Q: What does r²SCAN+U give for Cs$_{2}$Mo$_{3}$O$_{19}$P$_{5}$ (P2$_{1}$/m)?
A: The net magnetic moment is 0.00 μB per atom.

Task: estimate the r2SCAN result for SnMgY (P-62m).
Answer: net magnetic moment 0.29 μB per atom

Q: What does r2SCAN give for NpPS (Cm)?
A: The net magnetic moment is 0.00 μB per atom.

Task: estimate the r²SCAN+U result for CuHfF6 (I4/mmm).
Answer: net magnetic moment 0.00 μB per atom

Q: What does r²SCAN+rVV10 give for Cs$_{3}$Sb$_{2}$ (C2/c)?
A: The net magnetic moment is 0.20 μB per atom.

Q: What does r²SCAN+U give for NiCu$_{2}$F$_{8}$ (P2$_{1}$/c)?
A: The net magnetic moment is 0.00 μB per atom.

Task: estimate the r2SCAN result for Sc$_{2}$Eu$_{3}$O$_{7}$ (Cmc2$_{1}$).
Answer: net magnetic moment 0.52 μB per atom

Q: What does r2SCAN give for Cu$_{3}$Zr$_{3}$Hf$_{2}$ (Immm)?
A: The net magnetic moment is 0.22 μB per atom.

Task: estimate the r2SCAN result for PtFeTi$_{2}$ (P4/mmm).
Answer: net magnetic moment 0.00 μB per atom

Task: estimate the r²SCAN+rVV10 result for Gd$_{2}$H$_{2}$I$_{3}$Cl (P3m1).
Answer: net magnetic moment 0.00 μB per atom

Task: estimate the r2SCAN result for Ir$_{2}$Ni$_{6}$Si (C2/m).
Answer: net magnetic moment 0.46 μB per atom

Q: What does r2SCAN give for CoFeCaC$_{2}$ (I-4m2)?
A: The net magnetic moment is 0.00 μB per atom.

Q: What does r²SCAN+U+rVV10 give for Mn$_{2}$AgCs$_{3}$Br$_{8}$ (P-3m1)?
A: The net magnetic moment is 0.00 μB per atom.

Q: What does r²SCAN+U+rVV10 give for Co$_{2}$CuCsCl$_{8}$ (R-3)?
A: The net magnetic moment is 0.33 μB per atom.

Task: estimate the r²SCAN+rVV10 result for Cs2LiYbAt6 (Fm-3m).
Answer: net magnetic moment 0.00 μB per atom

Task: estimate the r²SCAN+U+rVV10 result for NiTlCsBr$_{6}$ (P312).
Answer: net magnetic moment 0.22 μB per atom

Q: What does r2SCAN give for InAg$_{2}$Sr$_{5}$ (I4/mcm)?
A: The net magnetic moment is 0.04 μB per atom.

Q: What does r2SCAN give for AmRa$_{5}$O$_{6}$ (C2/m)?
A: The net magnetic moment is 0.00 μB per atom.

Task: estimate the r2SCAN result for Co$_{6}$CaSb$_{4}$ (P-6m2).
Answer: net magnetic moment 0.59 μB per atom

Q: What does r²SCAN+U give for CuLi$_{6}$B$_{4}$O$_{10}$ (P-1)?
A: The net magnetic moment is 0.05 μB per atom.

Q: What does r2SCAN give for V2MnFe (P4/mmm)?
A: The net magnetic moment is 0.25 μB per atom.

Q: What does r2SCAN give for manganese gallium sulfide (I-42m)?
A: The net magnetic moment is 0.00 μB per atom.

Q: What does r2SCAN give for Ba3YRu2O9 (P-3m1)?
A: The net magnetic moment is 0.33 μB per atom.

Q: What does r²SCAN+U+rVV10 give for MnAgK$_{2}$Br$_{5}$ (Cmc2$_{1}$)?
A: The net magnetic moment is 0.00 μB per atom.

Task: estimate the r²SCAN+U result for Fe$_{2}$Ra$_{3}$O$_{6}$ (I4/mmm).
Answer: net magnetic moment 0.00 μB per atom

Q: What does r2SCAN give for ReGd$_{2}$O$_{5}$ (I4/m)?
A: The net magnetic moment is 0.00 μB per atom.

Task: estimate the r²SCAN+rVV10 result for NiCeRbSe$_{3}$ (Cmcm).
Answer: net magnetic moment 0.00 μB per atom

Q: What does r2SCAN give for SnLi$_{2}$RbF$_{8}$ (P-1)?
A: The net magnetic moment is 0.08 μB per atom.

Task: estimate the r²SCAN+U result for CrSr$_{3}$SbO$_{7}$ (I4mm).
Answer: net magnetic moment 0.00 μB per atom

Task: estimate the r2SCAN result for AcRhPO (P4/nmm).
Answer: net magnetic moment 0.10 μB per atom

Task: estimate the r2SCAN result for Ga$_{2}$Co$_{3}$Ti$_{2}$ (R-3m).
Answer: net magnetic moment 0.00 μB per atom

Task: estimate the r2SCAN result for Ni$_{3}$Fe$_{4}$ (P-1).
Answer: net magnetic moment 1.91 μB per atom